Computed values

## Mo3Cu (Immm)
optB88-vdW results
formation energy: 0.26 eV/atom

## LiO2Cl (Cmcm), at 1 GPa
BEEF-vdW results
lowest optical phonon at the zone centre (negative if imaginary): 57.54 cm⁻¹